First-principles data

According to DD-PBE0 on HSE06 geometries, the point defect Co_Ti in anatase titania [I4_1/amd] (charge +2, spin 3/2, about C1 symmetry, nucleus: O with 3 Ti at 1.91 to 2.00 Å, 4.21 Å from the atom with the most spin, mean of 2 alike) (remark: a lower, rearranged state exists) has a Fermi contact hyperfine coupling a_iso of ¹⁷O of -2.11 MHz, a uniaxial hyperfine constant b of the oxygen-17 nucleus (A∥ = a + 2b) of -1.95 MHz and a Voronoi atomic spin population ρ of 0.032 electrons.
According to r2SCAN on HSE06 geometries, a Vac_O-W_Hf pair in monoclinic hafnia [P2_1/c] (charge -1, spin 3/2, on the O site with 3 Hf at a mean 2.08 Å, about C1 symmetry, nucleus: O with 2 Hf at 2.03 to 2.13 Å and 1 W at 2.07 Å, 2.07 Å from the atom with the most spin) (remark: in a test radical the isotropic part was over 25% off the all-electron value) has a Fermi contact hyperfine coupling a_iso of ¹⁷O of -3.54 MHz and a uniaxial hyperfine constant b of the oxygen-17 nucleus (A∥ = a + 2b) of 2.00 MHz.
At the DD-PBE0 on HSE06 geometries level, a F_i-Ge_Zr pair in monoclinic zirconium dioxide [P2_1/c] (charge 0, spin 1/2, about C1 symmetry, nucleus: O with 3 Zr at 2.06 to 2.14 Å, 2.49 Å from the atom with the most spin) (remark: a lower, rearranged state exists) shows a Fermi contact hyperfine coupling a_iso of ¹⁷O of -6.53 MHz, a uniaxial hyperfine constant b of the oxygen-17 nucleus (A∥ = a + 2b) of -6.42 MHz, a ¹⁷O quadrupolar coupling constant CQ of -1.04 MHz and a Voronoi atomic spin population ρ of 0.035 electrons.
According to DFT-HSE06, the point defect Ni_Hf in hafnon (hafnium orthosilicate) (charge -2, spin 1, about C2v symmetry, nucleus: O with 1 Si at 1.61 Å, 1 Hf at 2.06 Å and 1 Ni at 2.13 Å, 2.13 Å from the atom with the most spin, mean of 2 alike) has a Fermi contact hyperfine coupling a_iso of ¹⁷O of -16.3 MHz, a uniaxial hyperfine constant b of the oxygen-17 nucleus (A∥ = a + 2b) of -4.36 MHz, a ¹⁷O quadrupolar coupling constant CQ of -3.24 MHz, a quadrupolar asymmetry parameter ηQ of 0.59, a Voronoi atomic spin population ρ of 0.039 electrons and a PAW-sphere s spin population of the atom of 0.004 electrons.
At the r2SCAN on HSE06 geometries level, a F_O-F_O pair in MgO (magnesia) [Fm-3m] (charge +1, spin 1/2, about D2h symmetry, nucleus: O with 6 Mg at 2.02 to 2.14 Å, 2.02 Å from the atom with the most spin, mean of 4 alike) (remark: this charge is never the stable one; in a test radical the isotropic part was over 25% off the all-electron value) shows a Fermi contact hyperfine coupling a_iso of ¹⁷O of -21.6 MHz and a uniaxial hyperfine constant b of the oxygen-17 nucleus (A∥ = a + 2b) of -0.54 MHz.
According to DD-PBE0 on HSE06 geometries, a F_O-Al_Ti pair in antiferrodistortive STO (charge +1, spin 1/2, on the O site with 4 Sr and 2 Ti at a mean 2.49 Å, about C1 symmetry, nucleus: O with 2 Ti at 1.93 to 1.99 Å and 2 Sr at 2.65 to 2.66 Å, 2.83 Å from the atom with the most spin) (remark: some of the distortion may be the host's own) has a Fermi contact hyperfine coupling a_iso of ¹⁷O of -5.09 MHz, a uniaxial hyperfine constant b of the oxygen-17 nucleus (A∥ = a + 2b) of -5.64 MHz, a ¹⁷O quadrupolar coupling constant CQ of -1.19 MHz and a Voronoi atomic spin population ρ of 0.033 electrons.
According to r2SCAN on HSE06 geometries, an Y_Hf-Ga_Hf pair in ordered Hf0.5Zr0.5O2 [Pc] (polar orthorhombic phase, Hf and Zr in alternate (001) planes, charge -1, spin 1/2, about C1 symmetry, nucleus: O with 1 Hf at 2.05 Å, 1 Ga at 2.10 Å, 1 Zr at 2.19 Å and 1 O at 2.33 Å, 2.33 Å from the atom with the most spin) (remark: a lower, rearranged state exists; in a test radical the isotropic part was over 25% off the all-electron value) has a Fermi contact hyperfine coupling a_iso of ¹⁷O of -63.3 MHz and a uniaxial hyperfine constant b of the oxygen-17 nucleus (A∥ = a + 2b) of -48.9 MHz.
According to DFT-HSE06, a Vac_Y-N_O pair in cubic yttria [Ia-3] (charge +1, spin 1/2, on the Y site with 6 O at a mean 2.28 Å, about C1 symmetry, nucleus: O with 4 Y at 2.23 to 2.33 Å, 3.14 Å from the atom with the most spin) has a Fermi contact hyperfine coupling a_iso of ¹⁷O of -1.93 MHz, a uniaxial hyperfine constant b of the oxygen-17 nucleus (A∥ = a + 2b) of -1.13 MHz, a ¹⁷O quadrupolar coupling constant CQ of -0.62 MHz, a quadrupolar asymmetry parameter ηQ of 0.63, a Voronoi atomic spin population ρ of 0.007 electrons and an atomic p spin population ρp (PAW sphere) of 0.004 electrons.